Crystal & Symmetry & System & Method & Remark & Result & lab value \\
\hline
BN & P-6m2, hexagonal & +1.5% uniaxial strain parallel to [0001] & r2SCAN+rVV10 & doubtful & lattice constant c 6.604 Å & unstrained BN (α, hexagonal, P-6m2): a = 2.504, c = 6.661 Å \\
CaCuO2 & P4/mmm & +1% uniaxial strain along [100] & r2SCAN & - & lattice constant c 3.161 Å; density 4.822 g/cm³; mean distance to the nearest neighbour 2.057 Å; shortest distance from Ca to its first shell of neighbours 2.477 Å; longest distance from Ca to its first shell of neighbours 2.499 Å; mean transverse strain -0.274 % & unstrained CaCuO2 (tetragonal, P4/mmm): a = 3.85, c = 3.16 Å \\